DFT results

Task: estimate the DD-PBE0 on HSE06 geometries result for Tc on Ti's site in rutile TiO2 in P42/mnm (charge +2, spin 1/2, about C2 symmetry, nucleus: Ti with 6 O at 1.93 to 2.07 Å, 3.63 Å from the atom with the most spin, mean of 4 alike) (remark: not checked against measurements).
Answer: CQ(⁴⁷Ti) -21.9 MHz

Task: estimate the DD-PBE0 on HSE06 geometries result for C on Si's site next to Ti on Si's site in 4H-SiC in P63mc (4H polytype, charge -1, spin 1/2, on the quasi-cubic site of Si and the quasi-cubic site of Si, about C1 symmetry, nucleus: Ti with 4 C at 2.05 to 2.10 Å, part of the defect and with the most spin) (remark: not checked against measurements).
Answer: CQ(⁴⁷Ti) 29.5 MHz

Task: estimate the PBEsol on HSE06 geometries result for the Ga_Mg–Ti_Mg pair in magnesia (charge -1, spin 1, about C2v symmetry, nucleus: Ti with 6 O at 2.16 to 2.28 Å, part of the defect and with the most spin) (remark: not checked against measurements).
Answer: CQ(⁴⁷Ti) -38.0 MHz

Task: estimate the DD-PBE0 on HSE06 geometries result for Ag on Ti's site in tetragonal SrTiO3 in I4/mcm (charge 0, spin 1/2, about C1 symmetry, nucleus: Ti with 6 O at 1.87 to 2.05 Å, 3.96 Å from the atom with the most spin, mean of 2 alike) (remark: not checked against measurements; this charge is never the stable one; some of the distortion may be the host's own).
Answer: CQ(⁴⁷Ti) -20.7 MHz